Calculated properties

r2SCAN predicts that an O atom (bonded to 3 In and 1 Ga at 1.92 to 2.27 Å) in amorphous InGaZnO4 of low density (5.53 g/cm³) (defect-free, quenched sample 3) (remark: such values missed their lab check; a learned potential made the glass) has a nuclear quadrupole coupling constant C_Q of ¹⁷O of 1.43 MHz and an electric-field-gradient (EFG) asymmetry η of 0.42.